Simulation summary

crystal	symmetry	system	method	remark	result
Hg2SnSiP4	Ama2	-	DFT-PBEsol	-	formation energy -0.01 eV/atom
Ca2RuZnO6	I4/m	-	SevenNet-0 (machine-learned potential)	-	formation energy -1.85 eV/atom
Ag3Ge	Pmmn	-	PET-MAD-S 1.6 (machine-learned potential)	-	formation energy 0.14 eV/atom
calcium ferrite-type CaAl2O4	-	at a pressure of 4 GPa	DFT (r2SCAN)	-	longest distance from O to its first shell of neighbours 1.969 Å; change in volume -1.851 %
CdSn2Se3	I4/mmm	-	DFT (LDA)	-	reflectance at 589 nm 61.60 %; refractive index at 589 nm 4.322; extinction coefficient at 589 nm 4.086; refractive index at 193 nm 1.278; extinction coefficient at 193 nm 1.639
SrCF	C2/m	-	MS2	doubtful: it includes the strain energy of another functional's geometry	formation energy -1.96 eV/atom
YTa7O19	P-6c2	(0001) plane strained biaxially by +1%	CAM-B3LYP	-	computed band gap 7.89 eV
LaNbCo4	F-43m	-	MACE-MPA-0 (machine-learned potential)	-	lowest optical phonon at the zone centre (negative if imaginary) 94.04 cm⁻¹